r2SCAN predicts that ordered Mg-for-Ga substitution (1 per 8 Ga sites) in GaN in P6₃mc, No. 186 (wurtzite structure, neutral Ga7MgN8 cell of symmetry P3m1, in tension along [0001], other stresses relaxed) (remark: run without spin, though a magnetic state lies lower at the highest stress) has a transverse strain (perpendicular to the load and to [2-1-10], at 1% tensile strain) of -0.2 %, a transverse strain (perpendicular to the load and to [2-1-10], at 2.5% tensile strain) of -0.6 %, a transverse strain (perpendicular to the load and to [2-1-10], at 5% tensile strain) of -1.0 %, a transverse strain (perpendicular to the load and to [2-1-10], at 7.5% tensile strain) of -1.3 %, a transverse strain (perpendicular to the load and to [2-1-10], at 10% tensile strain) of -1.6 % and a transverse strain (perpendicular to the load and to [2-1-10], at 12.5% tensile strain) of -1.7 %.
r2SCAN gives ordered As-for-Cu substitution (1 per 16 Cu sites) in Cu in Fm3̄m, No. 225 (neutral Cu15As cell of symmetry Im-3m, in tension along [110], other stresses relaxed) a transverse strain (along [001], at 1% tensile strain) of -0.8 %, a transverse strain (along [001], at 2.5% tensile strain) of -2.1 %, a transverse strain (along [001], at 5% tensile strain) of -4.4 %, a transverse strain (along [001], at 6.2% tensile strain) of -5.7 %, a transverse strain (along [001], at 7.5% tensile strain) of -7.0 % and a transverse strain (along [001], at 8.8% tensile strain) of -8.4 %.
r2SCAN gives CdS in F4̄3m, No. 216 (in tension along [111], other stresses relaxed) a transverse strain (along [1-10], at 15% tensile strain) of -3.5 %, a transverse strain (along [1-10], at 16.7% tensile strain) of -3.5 %, a transverse strain (along [1-10], at 17.5% tensile strain) of -3.4 %, a transverse strain (along [1-10], at 18.1% tensile strain) of -3.3 %, a transverse strain (along [1-10], at 18.8% tensile strain) of -3.1 % and a transverse strain (along [1-10], at 20% tensile strain) of -2.6 %.
r2SCAN predicts that HfB₂ in P6/mmm, No. 191 (AlB2-type structure, in tension along [0001], other stresses relaxed) has a transverse strain (along [2-1-10], at 1% tensile strain) of -0.2 %, a transverse strain (along [2-1-10], at 2.5% tensile strain) of -0.4 %, a transverse strain (along [2-1-10], at 5% tensile strain) of -0.8 %, a transverse strain (along [2-1-10], at 7.5% tensile strain) of -1.1 %, a transverse strain (along [2-1-10], at 10% tensile strain) of -1.5 % and a transverse strain (along [2-1-10], at 12.5% tensile strain) of -1.7 %.
r²SCAN+rVV10 gives BN in P6₃/mmc, No. 194 (layered hexagonal structure, in tension along [10-10], other stresses relaxed) a transverse strain (perpendicular to the load and to [-12-10], at 1% tensile strain) of 0.0 %, a transverse strain (perpendicular to the load and to [-12-10], at 2.5% tensile strain) of -0.1 %, a transverse strain (perpendicular to the load and to [-12-10], at 5% tensile strain) of -0.2 %, a transverse strain (perpendicular to the load and to [-12-10], at 7.5% tensile strain) of -0.5 %, a transverse strain (perpendicular to the load and to [-12-10], at 10% tensile strain) of -0.6 % and a transverse strain (perpendicular to the load and to [-12-10], at 12.5% tensile strain) of -1.5 %.
r2SCAN predicts that ZrN in Fm3̄m, No. 225 (in tension along [211], other stresses relaxed) has a transverse strain (perpendicular to the load and to [01-1], at 1% tensile strain) of -0.3 %, a transverse strain (perpendicular to the load and to [01-1], at 2.5% tensile strain) of -0.8 %, a transverse strain (perpendicular to the load and to [01-1], at 5% tensile strain) of -1.5 %, a transverse strain (perpendicular to the load and to [01-1], at 7.5% tensile strain) of -2.1 %, a transverse strain (perpendicular to the load and to [01-1], at 10% tensile strain) of -2.7 % and a transverse strain (perpendicular to the load and to [01-1], at 12.5% tensile strain) of -3.3 %.
r2SCAN gives GeTe in R3m (polar rhombohedral structure, in tension along [10-11], other stresses relaxed) a transverse strain (along [-12-10], at 1% tensile strain) of -0.3 %, a transverse strain (along [-12-10], at 2.5% tensile strain) of -0.8 %, a transverse strain (along [-12-10], at 5% tensile strain) of -1.7 %, a transverse strain (along [-12-10], at 7.5% tensile strain) of -2.6 %, a transverse strain (along [-12-10], at 10% tensile strain) of -3.4 % and a transverse strain (along [-12-10], at 12.5% tensile strain) of -4.0 %.
r2SCAN predicts that TiBaO₃ in P4mm, No. 99 (tetragonal perovskite structure, in tension along [111], other stresses relaxed) (remark: in r2SCAN the structure is unstable, or nearly so, even before it's strained) has a transverse strain (perpendicular to the load and to [1-10], at 1% tensile strain) of -1.3 %, a transverse strain (perpendicular to the load and to [1-10], at 1.38% tensile strain) of -1.4 %, a transverse strain (perpendicular to the load and to [1-10], at 1.75% tensile strain) of -1.4 %, a transverse strain (perpendicular to the load and to [1-10], at 2.5% tensile strain) of -1.4 %, a transverse strain (perpendicular to the load and to [1-10], at 5% tensile strain) of -1.7 % and a transverse strain (perpendicular to the load and to [1-10], at 7.5% tensile strain) of -1.9 %.